When the reaction PH2(tBu) → C4H10P* + H* (by P-H scission, with the H going to the surface's O, opening one of the surface's Si-O bonds; PH2(tBu) = (tert-butyl)phosphine) on amorphous SiO2 after drying, with exposed, strained Si and a free OH coverage of 1.4 per nm² (1.45 nm² cell) is calculated with r²SCAN+rVV10 (remark: one patch of a glass that a learned potential made; the slab has a lower form), the Bader charge of the reacting O atom at the transition state is -1.54 e, the Bader charge of the reacting Si atom at the transition state is 3.18 e, the Bader charge of the reacting P atom at the transition state is 0.83 e and the Bader charge of the reacting H atom at the transition state is 0.04 e.